Compound & Space group & Case & Functional & Remark & Result \\
\hline
rubidium barium molybdenum oxide (Rb$_2$BaMo$_2$O$_8$) & R$\bar{3}$m, rhombohedral & conduction-band electrons & r²SCAN + spin-orbit coupling & - & absolute Seebeck coefficient S(T = 300 K) at doping level N = 1e+18 cm⁻³ -707 μV/K; absolute Seebeck coefficient S(T = 300 K) at doping level N = 1e+19 cm⁻³ -508 μV/K; absolute Seebeck coefficient S(T = 300 K) at doping level N = 1e+20 cm⁻³ -312 μV/K; absolute Seebeck coefficient S(T = 300 K) at doping level N = 1e+21 cm⁻³ -127 μV/K \\
3R-MoSe2 & R3m & holes & r²SCAN + spin-orbit coupling & The undoped crystal's own electrons and holes change the coefficient by 10 μV/K or more up to 10¹⁸ per cm³ at 900 K, and the second set's often at heavier doping and lower temperature too. Those values hang on the gap, and on giving electrons and holes the same relaxation time. r2SCAN usually makes a gap too narrow. HSE06 gives these bands a gap of 1.37 eV & absolute Seebeck coefficient S(T = 300 K) at doping level N = 1e+18 cm⁻³ 484 μV/K; absolute Seebeck coefficient S(T = 300 K) at doping level N = 1e+19 cm⁻³ 288 μV/K; absolute Seebeck coefficient S(T = 300 K) at doping level N = 1e+20 cm⁻³ 116 μV/K; absolute Seebeck coefficient S(T = 300 K) at doping level N = 1e+21 cm⁻³ 44 μV/K \\
rock-salt GaN & Fm$\bar{3}$m, cubic & conduction-band electrons & HSE06 + spin-orbit coupling & - & absolute Seebeck coefficient S(T = 300 K) at doping level N = 1e+18 cm⁻³ -413 μV/K; absolute Seebeck coefficient S(T = 300 K) at doping level N = 1e+19 cm⁻³ -222 μV/K; absolute Seebeck coefficient S(T = 300 K) at doping level N = 1e+20 cm⁻³ -72 μV/K \\
Bi12SiO20 & I23 & electrons & r²SCAN + spin-orbit coupling & - & absolute Seebeck coefficient S(T = 300 K) at doping level N = 1e+18 cm⁻³ -540 μV/K; absolute Seebeck coefficient S(T = 300 K) at doping level N = 1e+19 cm⁻³ -343 μV/K; absolute Seebeck coefficient S(T = 300 K) at doping level N = 1e+20 cm⁻³ -159 μV/K; absolute Seebeck coefficient S(T = 300 K) at doping level N = 1e+21 cm⁻³ -43 μV/K \\
ordered ZnGe$_{0.5}$Si$_{0.5}$N$_2$ & I$\bar{4}$2m, tetragonal & conduction-band electrons & HSE06 + spin-orbit coupling & - & absolute Seebeck coefficient S(T = 300 K) at doping level N = 1e+18 cm⁻³ -332 μV/K; absolute Seebeck coefficient S(T = 300 K) at doping level N = 1e+19 cm⁻³ -150 μV/K; absolute Seebeck coefficient S(T = 300 K) at doping level N = 1e+20 cm⁻³ -41 μV/K \\
potassium magnesium chloride (KMgCl$_3$) & P4/mbm, tetragonal & positive charge carriers (holes) & r²SCAN + spin-orbit coupling & - & absolute Seebeck coefficient S(T = 300 K) at doping level N = 1e+18 cm⁻³ 663 μV/K; absolute Seebeck coefficient S(T = 300 K) at doping level N = 1e+19 cm⁻³ 466 μV/K; absolute Seebeck coefficient S(T = 300 K) at doping level N = 1e+20 cm⁻³ 275 μV/K; absolute Seebeck coefficient S(T = 300 K) at doping level N = 1e+21 cm⁻³ 110 μV/K \\
MgGeP2 & P-4m2 & electrons & r²SCAN + spin-orbit coupling & The undoped crystal's own electrons and holes change the coefficient by 10 μV/K or more up to 10¹⁸ per cm³ at 600 K and up to 10¹⁹ at 900 K, and the second set's often at heavier doping and lower temperature too. Those values hang on the gap, and on giving electrons and holes the same relaxation time. r2SCAN usually makes a gap too narrow. HSE06 gives these bands a gap of 1.01 eV & absolute Seebeck coefficient S(T = 300 K) at doping level N = 1e+18 cm⁻³ -383 μV/K; absolute Seebeck coefficient S(T = 300 K) at doping level N = 1e+19 cm⁻³ -195 μV/K; absolute Seebeck coefficient S(T = 300 K) at doping level N = 1e+20 cm⁻³ -63 μV/K \\
zinc titanium nitride (ZnTiN$_2$) & I$\bar{4}$2d, tetragonal & positive charge carriers (holes) & r²SCAN + spin-orbit coupling & - & absolute Seebeck coefficient S(T = 300 K) at doping level N = 1e+18 cm⁻³ 620 μV/K; absolute Seebeck coefficient S(T = 300 K) at doping level N = 1e+19 cm⁻³ 422 μV/K; absolute Seebeck coefficient S(T = 300 K) at doping level N = 1e+20 cm⁻³ 233 μV/K; absolute Seebeck coefficient S(T = 300 K) at doping level N = 1e+21 cm⁻³ 97 μV/K \\
Y$_3$CuSiS$_7$ & P6$_3$, hexagonal & conduction-band electrons & r²SCAN + spin-orbit coupling & - & absolute Seebeck coefficient S(T = 300 K) at doping level N = 1e+18 cm⁻³ -524 μV/K; absolute Seebeck coefficient S(T = 300 K) at doping level N = 1e+19 cm⁻³ -328 μV/K; absolute Seebeck coefficient S(T = 300 K) at doping level N = 1e+20 cm⁻³ -148 μV/K; absolute Seebeck coefficient S(T = 300 K) at doping level N = 1e+21 cm⁻³ -21 μV/K \\
orthorhombic Y$_2$W$_3$O$_{12}$ & - & positive charge carriers (holes) & r²SCAN + spin-orbit coupling & The holes are so heavy that they may hop rather than move in bands, which the calculation assumes & absolute Seebeck coefficient S(T = 300 K) at doping level N = 1e+18 cm⁻³ 737 μV/K; absolute Seebeck coefficient S(T = 300 K) at doping level N = 1e+19 cm⁻³ 538 μV/K; absolute Seebeck coefficient S(T = 300 K) at doping level N = 1e+20 cm⁻³ 341 μV/K; absolute Seebeck coefficient S(T = 300 K) at doping level N = 1e+21 cm⁻³ 149 μV/K \\
cesium silver chloride (CsAgCl$_2$) & P4/nmm, tetragonal & positive charge carriers (holes) & r²SCAN + spin-orbit coupling & - & absolute Seebeck coefficient S(T = 300 K) at doping level N = 1e+18 cm⁻³ 690 μV/K; absolute Seebeck coefficient S(T = 300 K) at doping level N = 1e+19 cm⁻³ 492 μV/K; absolute Seebeck coefficient S(T = 300 K) at doping level N = 1e+20 cm⁻³ 293 μV/K; absolute Seebeck coefficient S(T = 300 K) at doping level N = 1e+21 cm⁻³ 99 μV/K \\
ordered BeSn$_{0.5}$Si$_{0.5}$P$_2$ & I$\bar{4}$, tetragonal & positive charge carriers (holes) & r²SCAN + spin-orbit coupling & - & absolute Seebeck coefficient S(T = 300 K) at doping level N = 1e+18 cm⁻³ 458 μV/K; absolute Seebeck coefficient S(T = 300 K) at doping level N = 1e+19 cm⁻³ 269 μV/K; absolute Seebeck coefficient S(T = 300 K) at doping level N = 1e+20 cm⁻³ 114 μV/K; absolute Seebeck coefficient S(T = 300 K) at doping level N = 1e+21 cm⁻³ 45 μV/K \\
rock-salt SmBi & - & conduction-band electrons & HSE & - & absolute Seebeck coefficient S(T = 300 K) at doping level N = 1e+18 cm⁻³ -4 μV/K; absolute Seebeck coefficient S(T = 300 K) at doping level N = 1e+19 cm⁻³ -4 μV/K; absolute Seebeck coefficient S(T = 300 K) at doping level N = 1e+20 cm⁻³ -5 μV/K; absolute Seebeck coefficient S(T = 300 K) at doping level N = 1e+21 cm⁻³ -8 μV/K \\
SbAs3Se6 & P21/m & electrons & HSE06 + spin-orbit coupling & - & absolute Seebeck coefficient S(T = 300 K) at doping level N = 1e+18 cm⁻³ -426 μV/K; absolute Seebeck coefficient S(T = 300 K) at doping level N = 1e+19 cm⁻³ -233 μV/K; absolute Seebeck coefficient S(T = 300 K) at doping level N = 1e+20 cm⁻³ -70 μV/K; absolute Seebeck coefficient S(T = 300 K) at doping level N = 1e+21 cm⁻³ -18 μV/K \\
MgTiNi2Sb2 & I-42d & electrons & HSE06 + spin-orbit coupling & - & absolute Seebeck coefficient S(T = 300 K) at doping level N = 1e+18 cm⁻³ -569 μV/K; absolute Seebeck coefficient S(T = 300 K) at doping level N = 1e+19 cm⁻³ -372 μV/K; absolute Seebeck coefficient S(T = 300 K) at doping level N = 1e+20 cm⁻³ -187 μV/K; absolute Seebeck coefficient S(T = 300 K) at doping level N = 1e+21 cm⁻³ -60 μV/K \\
Sb2Se2S & R-3m & holes & r²SCAN + spin-orbit coupling & The undoped crystal's own electrons and holes change the coefficient by 10 μV/K or more up to 10¹⁸ per cm³ at 300 K, up to 10¹⁹ at 600 K and up to 10¹⁹ at 900 K, and the second set's often at heavier doping and lower temperature too. Those values hang on the gap, and on giving electrons and holes the same relaxation time. r2SCAN usually makes a gap too narrow. HSE06 gives these bands a gap of 0.18 eV & absolute Seebeck coefficient S(T = 300 K) at doping level N = 1e+18 cm⁻³ 160 μV/K; absolute Seebeck coefficient S(T = 300 K) at doping level N = 1e+19 cm⁻³ 115 μV/K; absolute Seebeck coefficient S(T = 300 K) at doping level N = 1e+20 cm⁻³ 110 μV/K; absolute Seebeck coefficient S(T = 300 K) at doping level N = 1e+21 cm⁻³ 43 μV/K \\
YAg3S3 & R-3 & electrons & r²SCAN + spin-orbit coupling & - & absolute Seebeck coefficient S(T = 300 K) at doping level N = 1e+18 cm⁻³ -380 μV/K; absolute Seebeck coefficient S(T = 300 K) at doping level N = 1e+19 cm⁻³ -194 μV/K; absolute Seebeck coefficient S(T = 300 K) at doping level N = 1e+20 cm⁻³ -77 μV/K; absolute Seebeck coefficient S(T = 300 K) at doping level N = 1e+21 cm⁻³ -72 μV/K \\
sodium silver sulfide (Na$_3$AgS$_2$) & Ibam, orthorhombic & positive charge carriers (holes) & HSE06 + spin-orbit coupling & - & absolute Seebeck coefficient S(T = 300 K) at doping level N = 1e+18 cm⁻³ 626 μV/K; absolute Seebeck coefficient S(T = 300 K) at doping level N = 1e+19 cm⁻³ 429 μV/K; absolute Seebeck coefficient S(T = 300 K) at doping level N = 1e+20 cm⁻³ 238 μV/K; absolute Seebeck coefficient S(T = 300 K) at doping level N = 1e+21 cm⁻³ 86 μV/K \\
Ge$_7$Si$_{25}$ & P1, triclinic & conduction-band electrons & r²SCAN + spin-orbit coupling & The undoped crystal's own electrons and holes change the coefficient by 10 μV/K or more up to 10¹⁸ per cm³ at 600 K and up to 10¹⁹ at 900 K, and the second set's often at heavier doping and lower temperature too. Those values hang on the gap, and on giving electrons and holes the same relaxation time. r2SCAN usually makes a gap too narrow. HSE06 gives these bands a gap of 1.03 eV & absolute Seebeck coefficient S(T = 300 K) at doping level N = 1e+18 cm⁻³ -518 μV/K; absolute Seebeck coefficient S(T = 300 K) at doping level N = 1e+19 cm⁻³ -320 μV/K; absolute Seebeck coefficient S(T = 300 K) at doping level N = 1e+20 cm⁻³ -134 μV/K; absolute Seebeck coefficient S(T = 300 K) at doping level N = 1e+21 cm⁻³ -32 μV/K \\
strontium lanthanum aluminum oxide (SrLaAl$_3$O$_7$) & Cmm2, orthorhombic & conduction-band electrons & HSE06 + spin-orbit coupling & - & absolute Seebeck coefficient S(T = 300 K) at doping level N = 1e+18 cm⁻³ -387 μV/K; absolute Seebeck coefficient S(T = 300 K) at doping level N = 1e+19 cm⁻³ -198 μV/K; absolute Seebeck coefficient S(T = 300 K) at doping level N = 1e+20 cm⁻³ -72 μV/K \\
zinc-blende MgSe & - & conduction-band electrons & r²SCAN + spin-orbit coupling & - & absolute Seebeck coefficient S(T = 300 K) at doping level N = 1e+18 cm⁻³ -298 μV/K; absolute Seebeck coefficient S(T = 300 K) at doping level N = 1e+19 cm⁻³ -124 μV/K; absolute Seebeck coefficient S(T = 300 K) at doping level N = 1e+20 cm⁻³ -32 μV/K \\
lanthanum yttrium chromium nitride (LaYCrN$_4$) & P2$_1$/m, monoclinic & conduction-band electrons & r²SCAN + spin-orbit coupling & - & absolute Seebeck coefficient S(T = 300 K) at doping level N = 1e+18 cm⁻³ -620 μV/K; absolute Seebeck coefficient S(T = 300 K) at doping level N = 1e+19 cm⁻³ -422 μV/K; absolute Seebeck coefficient S(T = 300 K) at doping level N = 1e+20 cm⁻³ -225 μV/K; absolute Seebeck coefficient S(T = 300 K) at doping level N = 1e+21 cm⁻³ -60 μV/K \\
palladium zinc selenide (Pd$_5$ZnSe) & P4/mmm, tetragonal & conduction-band electrons & HSE06 + spin-orbit coupling & - & absolute Seebeck coefficient S(T = 300 K) at doping level N = 1e+18 cm⁻³ 12 μV/K; absolute Seebeck coefficient S(T = 300 K) at doping level N = 1e+19 cm⁻³ 12 μV/K; absolute Seebeck coefficient S(T = 300 K) at doping level N = 1e+20 cm⁻³ 12 μV/K; absolute Seebeck coefficient S(T = 300 K) at doping level N = 1e+21 cm⁻³ 12 μV/K \\
lithium aluminum sulfide (Li$_5$AlS$_4$) & P2$_1$/m, monoclinic & positive charge carriers (holes) & r²SCAN + spin-orbit coupling & - & absolute Seebeck coefficient S(T = 300 K) at doping level N = 1e+18 cm⁻³ 555 μV/K; absolute Seebeck coefficient S(T = 300 K) at doping level N = 1e+19 cm⁻³ 357 μV/K; absolute Seebeck coefficient S(T = 300 K) at doping level N = 1e+20 cm⁻³ 168 μV/K; absolute Seebeck coefficient S(T = 300 K) at doping level N = 1e+21 cm⁻³ 54 μV/K \\
barium lanthanum selenide (BaLa$_2$Se$_4$) & I$\bar{4}$2d, tetragonal & conduction-band electrons & r²SCAN + spin-orbit coupling & - & absolute Seebeck coefficient S(T = 300 K) at doping level N = 1e+18 cm⁻³ -505 μV/K; absolute Seebeck coefficient S(T = 300 K) at doping level N = 1e+19 cm⁻³ -312 μV/K; absolute Seebeck coefficient S(T = 300 K) at doping level N = 1e+20 cm⁻³ -149 μV/K; absolute Seebeck coefficient S(T = 300 K) at doping level N = 1e+21 cm⁻³ -103 μV/K \\
scheelite LuNbO$_4$ & I4$_1$/a, tetragonal & conduction-band electrons & HSE06 + spin-orbit coupling & - & absolute Seebeck coefficient S(T = 300 K) at doping level N = 1e+18 cm⁻³ -744 μV/K; absolute Seebeck coefficient S(T = 300 K) at doping level N = 1e+19 cm⁻³ -546 μV/K; absolute Seebeck coefficient S(T = 300 K) at doping level N = 1e+20 cm⁻³ -350 μV/K; absolute Seebeck coefficient S(T = 300 K) at doping level N = 1e+21 cm⁻³ -165 μV/K \\
ScNiP & Pnma & holes & HSE06 + spin-orbit coupling & - & absolute Seebeck coefficient S(T = 300 K) at doping level N = 1e+18 cm⁻³ -25 μV/K; absolute Seebeck coefficient S(T = 300 K) at doping level N = 1e+19 cm⁻³ -6 μV/K; absolute Seebeck coefficient S(T = 300 K) at doping level N = 1e+20 cm⁻³ 66 μV/K; absolute Seebeck coefficient S(T = 300 K) at doping level N = 1e+21 cm⁻³ 13 μV/K \\
strontium niobium oxide (SrNb$_4$O$_{11}$) & P6$_3$22, hexagonal & conduction-band electrons & r²SCAN + spin-orbit coupling & - & absolute Seebeck coefficient S(T = 300 K) at doping level N = 1e+18 cm⁻³ -682 μV/K; absolute Seebeck coefficient S(T = 300 K) at doping level N = 1e+19 cm⁻³ -485 μV/K; absolute Seebeck coefficient S(T = 300 K) at doping level N = 1e+20 cm⁻³ -295 μV/K; absolute Seebeck coefficient S(T = 300 K) at doping level N = 1e+21 cm⁻³ -139 μV/K \\
lithium dysprosium sulfide (LiDyS$_2$) & R$\bar{3}$m, rhombohedral & conduction-band electrons & r²SCAN + spin-orbit coupling & - & absolute Seebeck coefficient S(T = 300 K) at doping level N = 1e+18 cm⁻³ -514 μV/K; absolute Seebeck coefficient S(T = 300 K) at doping level N = 1e+19 cm⁻³ -318 μV/K; absolute Seebeck coefficient S(T = 300 K) at doping level N = 1e+20 cm⁻³ -140 μV/K; absolute Seebeck coefficient S(T = 300 K) at doping level N = 1e+21 cm⁻³ -37 μV/K \\
strontium zinc bismuth phosphide (Sr$_2$ZnBiP) & P2$_1$/m, monoclinic & positive charge carriers (holes) & HSE06 + spin-orbit coupling & - & absolute Seebeck coefficient S(T = 300 K) at doping level N = 1e+18 cm⁻³ 304 μV/K; absolute Seebeck coefficient S(T = 300 K) at doping level N = 1e+19 cm⁻³ 134 μV/K; absolute Seebeck coefficient S(T = 300 K) at doping level N = 1e+20 cm⁻³ 44 μV/K \\
ordered ZnSn$_{0.5}$Si$_{0.5}$P$_2$ & I$\bar{4}$, tetragonal & positive charge carriers (holes) & r²SCAN + spin-orbit coupling & - & absolute Seebeck coefficient S(T = 300 K) at doping level N = 1e+18 cm⁻³ 528 μV/K; absolute Seebeck coefficient S(T = 300 K) at doping level N = 1e+19 cm⁻³ 336 μV/K; absolute Seebeck coefficient S(T = 300 K) at doping level N = 1e+20 cm⁻³ 172 μV/K; absolute Seebeck coefficient S(T = 300 K) at doping level N = 1e+21 cm⁻³ 52 μV/K \\
BaNbF7 & P21/m & conduction-band electrons & HSE06 + spin-orbit coupling & The electrons are so heavy that they may hop rather than move in bands, which the calculation assumes & absolute Seebeck coefficient S(T = 300 K) at doping level N = 1e+18 cm⁻³ -791 μV/K; absolute Seebeck coefficient S(T = 300 K) at doping level N = 1e+19 cm⁻³ -592 μV/K; absolute Seebeck coefficient S(T = 300 K) at doping level N = 1e+20 cm⁻³ -394 μV/K; absolute Seebeck coefficient S(T = 300 K) at doping level N = 1e+21 cm⁻³ -194 μV/K \\